Ba2Pt4BiSb3 [P-4m2] / r2SCAN+rVV10 / formation energy: -0.84 eV per atom